First-principles data

compound  case  functional  remark  result
transition state in the aqueous cleavage of the Si-O bond of Si(SiH3)3-OH (a cluster model of silicon) by HF with H3O⁺  3 further explicit waters, etchant at 1 mol/L, its parts already together, direct path with no adduct; at this point: Si-F forms, Si-O breaks and 3 H transfers  ωB97M-V/SMD//B3LYP-D4  -  Si–O(leaving group) Wiberg bond index 0.53; IAO atomic charge at the Si centre 0.41 e; intrinsic atomic orbital (IAO) charge of the departing oxygen -0.72 e; Wiberg bond index of the forming Si–F bond 0.12
non-crystalline In–Ga–Zn oxide with [In]:[Ga]:[Zn] = 1:3:2  Zn atom (bonded to 5 O at 1.96 to 2.42 Å), non-defective cell, melt-quench realization 3  r2SCAN meta-GGA  such values missed their lab check; a learned potential made the glass  ⁶⁷Zn quadrupolar coupling constant C_Q 18.6 MHz; quadrupole asymmetry parameter η 0.26
SiOCH, modeled as methylated amorphous SiO2 with 2.8 Si-CH3 and 1.4 OH per nm²  reaction O-H* + MoCl5 → O-MoCl4* + HCl, 1.45 nm² periodic slab model  rev-vdW-DF2//r²SCAN+rVV10  not checked against measurements; one patch of a glass that a learned potential made; the slab may have a lower form  reaction energy to the adsorbed products, relative to the separated reactants -0.55 eV; overall energy change of reaction from isolated reactants to isolated products -0.28 eV; product desorption energy 0.27 eV
Hf2Si2O5N2 in the amorphous state  reaction Si-N + H2O → Si-OH + H-N of one molecule with one Si-N bond, at one 1.69 Å bond picked as typical, with the attacked Si bonded to 3 O and 1 N, and the leaving N to 2 Si and 1 Hf at angles of 121° and 139° to the bond  PBE0-D3(BJ) on r²SCAN+rVV10 geometries  barely checked against measurements; a learned potential made the glass; probably about 0.2 eV too low, to judge by coupled cluster on molecules; the search is unsure in glasses with a metal; the attacked bond doesn't fully break  TS energy (relative to the isolated molecule and bare glass) 2.11 eV
monoclinic gallia  H_i–Vac_O pair, O site with 3 Ga ligands, mean bond length 1.91 Å, net spin moment 0 μB when the charge is +3 and 1 μB when it is +2, metastable geometry at charge +3  r2SCAN meta-GGA  it has rearranged away from the named sites; one charge is never the lowest (negative U); the pair isn't bound at some charges; one vibration describes it poorly; the host also self-traps holes; such barriers missed their lab check, and real ones can be far lower  height of the crossing point above the initial-state minimum in the configuration coordinate diagram, hole capture at q = +2 0.03 eV
fluorinated α-Al2O3(0001), with 15.3 bridging F per nm²  etch step *AlF3 + *O + HF(g) + HF(g) → *AlF3-F + *O-H + HF(g) (HF splitting its H-F bond over AlF3 and O, with a second HF as the proton's relay), 1.37 nm² cell  HSE06-D3(BJ)//r²SCAN+rVV10  not checked against measurements; a surface atom is also pulled from its site  ΔE_r from isolated reactants to desorbed products 0.43 eV; E(adsorbed products) − E(separated reactants) 0.19 eV; desorption energy (E_des) of the gas-phase product 0.24 eV
gaseous Pd(PF3)⁺  doublet, cation of: (trifluorophosphine)palladium  ωB97X-D3(BJ)  -  E_ZPE 0.295 eV; smallest harmonic wavenumber 150 cm⁻¹; largest harmonic wavenumber 1019 cm⁻¹
surface reaction MoO(OH)Cl2_ads → MoOCl2_ads + OH_ads on tetragonal MoSi2(112), Si termination  -  rev-vdW-DF2  this method puts whole depositions too far uphill  reaction energy relative to isolated adsorbed species, without coadsorbate interactions -0.57 eV